{"formula": "free-standing (001) slab of monoclinic (P21/c) Hf0.5Zr0.5O2 with 6 cation layers", "case": "Hf and Zr in alternate planes, 2×1 cell, bare, doped with 1 Zn for Hf and 1 O vacancy per 53 Å² cell, dopants in the middle layers", "xc": "LDA on r²SCAN+rVV10 geometries", "remark": "not checked against measurements", "solution energy (taking up wurtzite ZnO and giving off monoclinic HfO2) [eV per Zn]": 1.558}